Computed values

According to RPBE at r2SCAN's lattice, substitutional Ti on the Hf site complexed with a H interstitial in polar orthorhombic HfO2 [Pca21] (charge -2, C1 symmetry) has a mean H–Hf distance (defect H to 2 Hf neighbours) of 1.955 Å.